DFT results

r²SCAN run on Pd2CuAg (R-3m) finished: density ρ = 10.86 g/cm3, energy above the convex hull of competing phases = 26 meV/atom, E_coh per atom = 3.81 eV atom⁻¹, electronic DOS g(EF) = 0.47 per eV per atom
r2SCAN+rVV10 run on orthorhombic Ba₂Pt₃(010) surface (Cmce) finished: E_surf = 0.78 J m⁻²